DFT results

When Ga6Ge5 (R-3c) is calculated with r2SCAN, the electrons per atom (filled shells, Ga 4s) is 1.1, the band centre from the Fermi level (filled shells, Ga 4s) is -6.25 eV, the electrons per atom (filled shells, Ga 4p) is 1.8, the band centre from the Fermi level (filled shells, Ga 4p) is -4.33 eV, the electrons per atom (filled shells, Ge 4s) is 1.3 and the band centre from the Fermi level (filled shells, Ge 4s) is -8.45 eV.
We ran r2SCAN+rVV10 shifted to the HSE06 gap on BaLaAuSe2S (Cmcm) and found that its refractive index at 589 nm (along a) is 2.95, its refractive index at 589 nm (along b) is 2.87 and its refractive index at 589 nm (along c) is 2.88.